Calculated properties

## Hf2Sb (Pnnm)
r2SCAN results
volume: 22 Å^3/atom